DFT results

LiSnS2 (R-3m)
functional: r²SCAN
N(EF) including spin-orbit coupling: 0.35 per eV per atom

Ti4Ta4Mo3 (C2/m)
functional: r²SCAN
N(EF) including spin-orbit coupling: 0.97 per eV per atom

YScAgAu (P4mm)
functional: r²SCAN
N(EF) including spin-orbit coupling: 0.60 per eV per atom

Fe5CoPt4 (Pmmm)
functional: r²SCAN
N(EF) including spin-orbit coupling: 0.61 per eV per atom
cohesive energy per atom with spin-orbit coupling (SOC): 5.08 eV/atom

Y3Ag2Au (P4/mmm)
functional: r²SCAN
N(EF) including spin-orbit coupling: 0.53 per eV per atom

Hf2NiPt9 (P4/mmm)
functional: r²SCAN
N(EF) including spin-orbit coupling: 0.65 per eV per atom
cohesive energy per atom with spin-orbit coupling (SOC): 6.02 eV/atom

MoAlSb (I4mm)
functional: r²SCAN
N(EF) including spin-orbit coupling: 0.09 per eV per atom

ScIrPdGa (F-43m)
functional: r²SCAN
N(EF) including spin-orbit coupling: 0.54 per eV per atom